1. silanol-terminated SiO₂ (α-cristobalite, (101) face) with 4.9 single ≡Si–OH sites per nm², surface Si atom (bonded to 4 O, and to N of the adsorbate; 1.2 Å below the adsorbate-free surface's top heavy atom) beside the adsorbed product of the step O-AlMe2* + N2H4 → O-AlMe(NHNH2)* + CH4 (earlier: AlMe3 monomer binds at O-H and loses Me as CH4), coverage 0.61 per nm²: r2SCAN+rVV10 (remark: the product may have lower forms) shortest bond length Si-O 1.62 Å, longest bond length Si-O 1.74 Å, bond length Si-N (to the adsorbate) 2.07 Å